First-principles data

orthorhombic ZrO2 (space group #29), K replacing Zr, growth conditions chosen to minimise the dopant's formation energy, chemical potentials of -2.23 eV (K) and -8.99 eV (Zr) referenced to the elements by r2SCAN with HSE06 band edges + a polaron self-interaction correction (remark: not checked against measurements) => formation energy (charge -2, Fermi level at VBM) 8.24 eV
wurtzite CdSe (space group #186), Ti at an interstitial site, dopant-favourable growth limit, μ_Ti − μ_Ti(elemental) = -1.28 eV by r2SCAN+rVV10 with HSE06 band edges (remark: a lower state may be missing; not checked against measurements) => formation energy (charge +2, Fermi level at VBM) -0.49 eV, formation energy (EF = Eg/2) 1.10 eV
β-MoSi2 (space group P6222), interstitial Co, in the growth that favours it most, with chemical potentials relative to the elements of -0.5 eV for Co by r2SCAN with HSE06 band edges + a hydrogenic model with r2SCAN's band mass (remark: an unsure finite-size correction; a lower state may be missing; not checked against measurements) => formation energy (charge 0, Fermi level at VBM) 2.79 eV
fluorite CaF2, H replacing F, growth conditions chosen to minimise the dopant's formation energy, chemical potentials of -1 eV (H) and -6.36 eV (F) referenced to the elements by r2SCAN with HSE06 band edges (remark: not checked against measurements) => formation energy (charge +2, Fermi level at VBM) -8.73 eV, formation energy (charge +1, Fermi level at VBM) -3.40 eV, formation energy (charge 0, Fermi level at VBM) 0.06 eV, formation energy (charge -1, Fermi level at VBM) 9.51 eV, formation energy (charge -2, Fermi level at VBM) 18.92 eV, formation energy (EF = Eg/2) 0.06 eV
3C-SiC, Ca replacing C, growth conditions chosen to minimise the dopant's formation energy, chemical potentials of -0.63 eV (Ca) and -0.03 eV (C) referenced to the elements by r2SCAN with HSE06 band edges (remark: not converged with the cell's size; not checked against measurements) => formation energy (charge +2, Fermi level at VBM) 7.07 eV, formation energy (charge +1, Fermi level at VBM) 8.63 eV, formation energy (charge 0, Fermi level at VBM) 10.80 eV, formation energy (EF = Eg/2) 9.30 eV
wurtzite BeO (space group P63mc), interstitial Ru, with the pure elements as reservoirs by DFT-HSE06 (remark: a lower state may be missing; a hybrid suits this metal reservoir poorly; not checked against measurements) => formation energy (charge 0, Fermi level at VBM) 12.83 eV, formation energy (charge -1, Fermi level at VBM) 19.17 eV, formation energy (charge -2, Fermi level at VBM) 26.18 eV, formation energy (charge -4, Fermi level at VBM) 43.03 eV
3R-MoS2 (space group #160), P replacing Mo, growth conditions chosen to minimise the dopant's formation energy, chemical potentials of -0.33 eV (P) and -2.66 eV (Mo) referenced to the elements by r2SCAN+rVV10 with HSE06 band edges (remark: not checked against measurements) => formation energy (charge +1, Fermi level at VBM) 3.13 eV, formation energy (charge 0, Fermi level at VBM) 3.09 eV, formation energy (charge -1, Fermi level at VBM) 3.45 eV, formation energy (charge -2, Fermi level at VBM) 5.06 eV, formation energy (EF = Eg/2) 2.73 eV
anatase TiO2 (space group #141), Zr replacing Ti, growth conditions chosen to minimise the dopant's formation energy, chemical potentials of -3.26 eV (Zr) and -2.02 eV (Ti) referenced to the elements by r2SCAN with HSE06 band edges (remark: not checked against measurements) => formation energy (charge 0, Fermi level at VBM) 0.52 eV, formation energy (EF = Eg/2) 0.52 eV
alpha-Al2O3 (space group #167), Pd replacing Al, growth conditions chosen to minimise the dopant's formation energy, chemical potentials of -0.09 eV (Pd) and -6.62 eV (Al) referenced to the elements by r2SCAN with HSE06 band edges (remark: not checked against measurements) => formation energy (charge +1, Fermi level at VBM) -1.22 eV, formation energy (charge 0, Fermi level at VBM) 1.99 eV, formation energy (charge -1, Fermi level at VBM) 5.89 eV, formation energy (charge -2, Fermi level at VBM) 11.93 eV, formation energy (EF = Eg/2) 1.84 eV
alpha-quartz SiO2 (space group P3221), Li on Si's site, in the growth that favours it most, with chemical potentials relative to the elements of -3.14 eV for Li and -6.86 eV for Si by r2SCAN with HSE06 band edges + a polaron self-interaction correction (remark: not checked against measurements) => formation energy (charge -2, Fermi level at VBM) 13.03 eV, formation energy (EF = Eg/2) 5.23 eV
monoclinic ordered In0.125Al0.875N (space group #8), Ru replacing In, ordered alloy, Δμ_Ru = -0.97 eV and Δμ_In = 0 eV relative to the elemental phases by r2SCAN with HSE06 band edges (remark: not checked against measurements) => formation energy (charge +2, Fermi level at VBM) 0.07 eV, formation energy (charge +1, Fermi level at VBM) 1.15 eV, formation energy (charge 0, Fermi level at VBM) 4.13 eV, formation energy (charge -1, Fermi level at VBM) 7.66 eV, formation energy (charge -2, Fermi level at VBM) 11.96 eV, formation energy (EF = Eg/2) 3.41 eV
2H-WSe2 (space group P63/mmc), interstitial Cu, in the growth that favours it most, with chemical potentials relative to the elements of 0 eV for Cu by r2SCAN+rVV10 with HSE06 band edges (remark: a lower state may be missing; not checked against measurements) => formation energy (charge +1, Fermi level at VBM) 0.74 eV, formation energy (charge 0, Fermi level at VBM) 2.12 eV, formation energy (EF = Eg/2) 1.49 eV
zinc-blende InSb (space group F-43m), H on Sb's site, in the growth that favours it most, with chemical potentials relative to the elements of -0.71 eV for H and -0.41 eV for Sb by r2SCAN+rVV10 with HSE06 band edges (remark: an unsure finite-size correction; not checked against measurements) => formation energy (charge 0, Fermi level at VBM) 2.89 eV, formation energy (charge -1, Fermi level at VBM) 3.59 eV, formation energy (charge -2, Fermi level at VBM) 4.14 eV
Si2ON2 (space group Cmc21), K on Si's site, with the pure elements as reservoirs by DFT-HSE06 (remark: not checked against measurements) => formation energy (charge -3, Fermi level at VBM) 19.04 eV
MgAl2O4 spinel, La replacing Al, growth conditions chosen to minimise the dopant's formation energy, chemical potentials of -1.4 eV (La) and -0.17 eV (Al) referenced to the elements by r2SCAN with HSE06 band edges + a polaron self-interaction correction (remark: not converged with the cell's size; not checked against measurements) => formation energy (charge +1, Fermi level at VBM) 3.29 eV
ferroelectric LiNbO3 (space group R3c), interstitial P, in the growth that favours it most, with chemical potentials relative to the elements of -0.66 eV for P by r2SCAN with HSE06 band edges (remark: a lower state may be missing; an unsure finite-size correction; not checked against measurements) => formation energy (charge +5, Fermi level at VBM) -14.98 eV, formation energy (EF = Eg/2) -2.41 eV
orthorhombic Ta3N5 (space group #63), Br replacing N, occupying 8f with 3 Ta neighbours averaging 2.01 Å, Br at -1.08 eV and N at -1.02 eV relative to the elemental phases by r2SCAN with HSE06 band edges + a hydrogenic model with r2SCAN's band mass (remark: not converged with the cell's size; not checked against measurements) => formation energy (charge +1, Fermi level at VBM) 1.21 eV, formation energy (charge 0, Fermi level at VBM) 3.48 eV
Al7BN8 (space group Cm), P on B's site, an ordered alloy, in the growth that favours it most, with chemical potentials relative to the elements of 0 eV for P and -1.72 eV for B by r2SCAN with HSE06 band edges (remark: the host itself is unstable; the chemical potentials are unsure; not checked against measurements) => formation energy (charge +2, Fermi level at VBM) -6.06 eV, formation energy (charge 0, Fermi level at VBM) 0.82 eV, formation energy (charge -1, Fermi level at VBM) 5.12 eV, formation energy (charge -2, Fermi level at VBM) 9.08 eV, formation energy (EF = Eg/2) -0.97 eV
trigonal YOF, As replacing F, atoms exchanged with reservoirs of the pure elements by DFT-HSE06 (remark: not checked against measurements) => formation energy (charge -1, Fermi level at VBM) 14.57 eV, formation energy (charge -2, Fermi level at VBM) 18.89 eV
cubic Cu2O (space group #224), Zn replacing Cu, growth conditions chosen to minimise the dopant's formation energy, chemical potentials of -1.71 eV (Zn) and 0 eV (Cu) referenced to the elements by r2SCAN with HSE06 band edges (remark: not checked against measurements) => formation energy (charge +1, Fermi level at VBM) 0.66 eV, formation energy (charge 0, Fermi level at VBM) 1.97 eV, formation energy (EF = Eg/2) 1.68 eV
orthorhombic HfO2 (space group #29), Sc replacing Hf, growth conditions chosen to minimise the dopant's formation energy, chemical potentials of -8.01 eV (Sc) and -9.15 eV (Hf) referenced to the elements by r2SCAN with HSE06 band edges + a polaron self-interaction correction (remark: not checked against measurements) => formation energy (charge 0, Fermi level at VBM) 1.63 eV
zircon-type HfSiO4, S replacing O, growth conditions chosen to minimise the dopant's formation energy, chemical potentials of 0 eV (S) and -3.12 eV (O) referenced to the elements by r2SCAN with HSE06 band edges (remark: an unsure finite-size correction; not checked against measurements) => formation energy (charge +4, Fermi level at VBM) -3.22 eV
zinc-blende Ge0.5Si0.5, Pd replacing Si, growth conditions chosen to minimise the dopant's formation energy, chemical potentials of -1.02 eV (Pd) and 0 eV (Si) referenced to the elements by r2SCAN with HSE06 band edges (remark: not checked against measurements) => formation energy (charge 0, Fermi level at VBM) 2.19 eV, formation energy (charge -1, Fermi level at VBM) 2.98 eV, formation energy (charge -2, Fermi level at VBM) 4.18 eV, formation energy (EF = Eg/2) 2.19 eV
2H-MoSe2 (space group #194), Cu at an interstitial site, dopant-favourable growth limit, μ_Cu − μ_Cu(elemental) = 0 eV by r2SCAN+rVV10 with HSE06 band edges + a hydrogenic model with r2SCAN's band mass (remark: a lower state may be missing; not checked against measurements) => formation energy (charge 0, Fermi level at VBM) 1.80 eV
cubic Y2O3 (space group #206), N at an interstitial site, atoms exchanged with reservoirs of the pure elements by DFT-HSE06 (remark: a lower state may be missing; the guest may have taken a host atom's site; not checked against measurements) => formation energy (charge -3, Fermi level at VBM) 14.00 eV
Dy2O3 (space group Ia-3), N on O's site, with chemical potentials relative to the elements of 0 eV for N and 0 eV for O by r2SCAN with HSE06 band edges (remark: the guest's 4f shell is frozen; not checked against measurements) => formation energy (charge +3, Fermi level at VBM) 1.33 eV, formation energy (charge +2, Fermi level at VBM) 2.46 eV, formation energy (charge +1, Fermi level at VBM) 4.21 eV, formation energy (charge 0, Fermi level at VBM) 5.66 eV, formation energy (charge -1, Fermi level at VBM) 8.11 eV, formation energy (EF = Eg/2) 5.38 eV
B4C (space group Cm), interstitial Cr, in the growth that favours it most, with chemical potentials relative to the elements of -0.74 eV for Cr by r2SCAN with HSE06 band edges (remark: a lower state may be missing; an unsure finite-size correction; not checked against measurements) => formation energy (charge +3, Fermi level at VBM) 2.44 eV, formation energy (charge +2, Fermi level at VBM) 2.68 eV, formation energy (charge -4, Fermi level at VBM) 20.14 eV
ferroelectric LiTaO3, Si replacing O, growth conditions chosen to minimise the dopant's formation energy, chemical potentials of -0.76 eV (Si) and -4.2 eV (O) referenced to the elements by r2SCAN with HSE06 band edges (remark: not checked against measurements) => formation energy (charge +4, Fermi level at VBM) -11.72 eV, formation energy (charge +3, Fermi level at VBM) -7.23 eV, formation energy (charge +2, Fermi level at VBM) -3.13 eV, formation energy (charge +1, Fermi level at VBM) 1.57 eV, formation energy (charge 0, Fermi level at VBM) 6.10 eV, formation energy (charge -1, Fermi level at VBM) 10.97 eV
wurtzite CdS, Cu at an interstitial site, dopant-favourable growth limit, μ_Cu − μ_Cu(elemental) = 0 eV by r2SCAN+rVV10 with HSE06 band edges + a hydrogenic model with r2SCAN's band mass (remark: a lower state may be missing; not checked against measurements) => formation energy (charge 0, Fermi level at VBM) 1.74 eV
orthorhombic ordered Hf0.5Zr0.5O2 (space group #65), Zn replacing Hf, growth conditions chosen to minimise the dopant's formation energy, chemical potentials of -2.18 eV (Zn) and -9.21 eV (Hf) referenced to the elements by r2SCAN with HSE06 band edges (remark: the host itself is unstable; the chemical potentials are unsure; not checked against measurements) => formation energy (charge +1, Fermi level at VBM) 3.35 eV, formation energy (charge -2, Fermi level at VBM) 5.54 eV, formation energy (EF = Eg/2) 0.24 eV
w-InN, Ru at an interstitial site, Ru chemical potential of -0.97 eV relative to its elemental reference by r2SCAN with HSE06 band edges (remark: an unsure finite-size correction; a lower state may be missing; not checked against measurements) => formation energy (charge +4, Fermi level at VBM) 2.75 eV, formation energy (charge +3, Fermi level at VBM) 2.79 eV, formation energy (charge +2, Fermi level at VBM) 3.23 eV, formation energy (EF = Eg/2) 3.81 eV
hexagonal La2O3, W replacing La, growth conditions chosen to minimise the dopant's formation energy, chemical potentials of 0 eV (W) and -3.52 eV (La) referenced to the elements by r2SCAN with HSE06 band edges (remark: not checked against measurements) => formation energy (charge +3, Fermi level at VBM) -7.36 eV, formation energy (charge +2, Fermi level at VBM) -4.11 eV, formation energy (charge +1, Fermi level at VBM) -0.44 eV, formation energy (charge 0, Fermi level at VBM) 3.13 eV, formation energy (charge -1, Fermi level at VBM) 7.32 eV, formation energy (charge -2, Fermi level at VBM) 11.81 eV